* Y8S7 [I4/mmm], neutral Y vacancy (site 1 of 3), 30-atom cell, S-rich: r2SCAN+SOC (remark: doubtful: it includes the strain energy of another functional's geometry) defect formation enthalpy ΔH$_{f}$ -2.88 eV
* GaAl5As5Sb [P3m1], neutral Al-on-Ga antisite, 48-atom cell, from the pure elements: r2SCAN+D3(BJ) defect formation enthalpy ΔH$_{f}$ -0.27 eV
* Al3N2P [Cm], neutral P vacancy (site 2 of 2), 36-atom cell, from the pure elements: SOGGA defect formation enthalpy ΔH$_{f}$ 1.33 eV
* Ga$_{5}$AlN$_{4}$P$_{2}$ [P3], point defect $\mathrm{v_{P}}^{0}$ (next to 4 Ga), 36-atom cell, from the pure elements: r²SCAN defect formation enthalpy ΔH$_{f}$ 2.64 eV
* Sc$_{4}$GeSe$_{3}$ [I4/mmm], point defect $\mathrm{N_{i}}^{0}$, 32-atom cell, from the pure elements: PBEsol defect formation enthalpy ΔH$_{f}$ 0.07 eV
* LaBiRu$_{2}$O$_{6}$ [Imm2], point defect $\mathrm{v_{O}}^{0}$ (site 3 of 3), 30-atom cell, from the pure elements: r2SCAN+D3(BJ) (remark: doubtful: it includes the strain energy of another functional's geometry) defect formation enthalpy ΔH$_{f}$ 3.52 eV
* Ga$_{4}$Al$_{4}$Se$_{7}$S [P3m1], point defect $\mathrm{Se_{Ga}}^{0}$ (site 1 of 4), 48-atom cell, from the pure elements: r2SCAN+D3(BJ) defect formation enthalpy ΔH$_{f}$ 2.63 eV
* Ti$_{3}$Ta$_{2}$Al$_{2}$C$_{3}$ [R$\bar{3}$m], point defect $\mathrm{v_{Ti}}^{0}$ (3-fold site), 40-atom cell, from the pure elements: PBEsol defect formation enthalpy ΔH$_{f}$ 6.21 eV
* Hf2Zr2S3Se5 [P1], neutral S vacancy (site 2 of 3), 48-atom cell, from the pure elements: r2SCAN+rVV10 defect formation enthalpy ΔH$_{f}$ 3.96 eV
* Ga$_{2}$Al$_{4}$P$_{3}$Sb$_{3}$ [P$\bar{4}$m2], point defect $\mathrm{v_{Al}}^{0}$ (site 1 of 2), 24-atom cell, from the pure elements: SCAN+rVV10 (remark: doubtful: it includes the strain energy of another functional's geometry) defect formation enthalpy ΔH$_{f}$ 3.23 eV
* Ga$_{3}$BNP$_{3}$ [Amm2], point defect $\mathrm{v_{N}}^{0}$, 48-atom cell, from the pure elements: r2SCAN+rVV10 defect formation enthalpy ΔH$_{f}$ 2.46 eV
* PtNi$_{6}$Sn [P$\bar{6}$m2], point defect $\mathrm{O_{i}}^{0}$, 24-atom cell, from the pure elements: PBEsol defect formation enthalpy ΔH$_{f}$ 1.13 eV
* In$_{5}$GaP$_{4}$As$_{2}$ [P3m1], point defect $\mathrm{O_{i}}^{0}$, 36-atom cell, from the pure elements: MACE-MPA-0 (machine-learned potential) defect formation enthalpy ΔH$_{f}$ -1.08 eV
* Hf3Cu2Zn9 [C2/m], neutral Zn-on-Hf antisite (18-fold site), 28-atom cell, from the pure elements: r²SCAN defect formation enthalpy ΔH$_{f}$ 1.25 eV
* LaRu [P6$_{3}$/mmc], point defect $\mathrm{C_{i}}^{0}$, 32-atom cell, from the pure elements: TM (remark: doubtful: it includes the strain energy of another functional's geometry) defect formation enthalpy ΔH$_{f}$ 0.83 eV
* Hf$_{2}$VAuC [P4/mmm], point defect $\mathrm{Au_{V}}^{0}$, 30-atom cell, from the pure elements: N12 (remark: doubtful: it includes the strain energy of another functional's geometry) defect formation enthalpy ΔH$_{f}$ 1.14 eV
* Ba$_{2}$Pt$_{6}$SnGe [C2/m], point defect $\mathrm{v_{Pt}}^{0}$ (site 1 of 2), 30-atom cell, from the pure elements: mBEEF (remark: doubtful: it includes the strain energy of another functional's geometry) defect formation enthalpy ΔH$_{f}$ 0.77 eV
* Ti4ZnInN2 [P-6m2], neutral Ti-on-In antisite, 32-atom cell, from the pure elements: SevenNet-0 (machine-learned potential) defect formation enthalpy ΔH$_{f}$ 0.44 eV
* NaTbS$_{2}$ [R$\bar{3}$m], point defect $\mathrm{v_{Tb}}^{0}$, 28-atom cell, from the pure elements: PBEsol defect formation enthalpy ΔH$_{f}$ 7.56 eV
* Ge$_{6}$TeSe$_{5}$ [Cm], point defect $\mathrm{He_{i}}^{0}$, 36-atom cell, from the pure elements: BLYP (remark: doubtful: it includes the strain energy of another functional's geometry) defect formation enthalpy ΔH$_{f}$ 1.50 eV
* Ti$_{5}$Ru$_{6}$Al [Immm], point defect $\mathrm{v_{Ti}}^{0}$ (site 1 of 3), 24-atom cell, from the pure elements: PET-MAD-S 1.6 (machine-learned potential) defect formation enthalpy ΔH$_{f}$ 4.91 eV
* CuMnTe$_{2}$ [P$\bar{4}$m2], point defect $\mathrm{Mn_{Te}}^{0}$, 32-atom cell, from the pure elements: optPBE-vdW (remark: doubtful: it includes the strain energy of another functional's geometry) defect formation enthalpy ΔH$_{f}$ 2.43 eV
* SrAg$_{3}$Ga$_{2}$ [P6/mmm], point defect $\mathrm{Sr_{i}}^{0}$, 36-atom cell, from the pure elements: WC (remark: doubtful: it includes the strain energy of another functional's geometry) defect formation enthalpy ΔH$_{f}$ 1.43 eV
* Ti$_{3}$CoPd$_{2}$ [P4/mmm], point defect $\mathrm{v_{Co}}^{0}$, 24-atom cell, from the pure elements: AM05 (remark: doubtful: it includes the strain energy of another functional's geometry) defect formation enthalpy ΔH$_{f}$ 1.87 eV